[DFT (PBEsol)] TiCoSi [P-62m], (10-10) surface, 5.2 Å film: surface energy = 3.16 J/m²
[PBEsol+D3(BJ)] wurtzite gallium nitride(10-10) [P63mc], film thickness 11.0 Å (remark: doubtful: it includes the strain energy of another functional's geometry): surface energy = 2.34 J/m²
[PET-OMat-S (machine-learned potential)] In2BAs3 [P3m1], (11-20) surface, 8.1 Å film: surface energy = 0.10 J/m²
[optB88-vdW] Ru3Al [Immm], (010) surface, 4.3 Å film (remark: doubtful: it includes the strain energy of another functional's geometry): surface energy = 1.97 J/m²
[DFT (PBE)] rhombohedral InGaNAs(11-20) [R3m], film thickness 7.4 Å (remark: doubtful: it includes the strain energy of another functional's geometry): surface energy = 0.50 J/m²
[DFT (PBE)] In2AlAsSb2 [P3m1], (11-20) surface, 4.5 Å film: surface energy = 0.34 J/m²
[PET-OMat-S (machine-learned potential)] rhombohedral ordered CdS0.5Se0.5(11-20) [R-3m], film thickness 7.9 Å: surface energy = 0.42 J/m²
[MACE-MPA-0 (machine-learned potential)] orthorhombic Mn2CoNiP2(100) [Pmn21], film thickness 5.1 Å: surface energy = 1.85 J/m²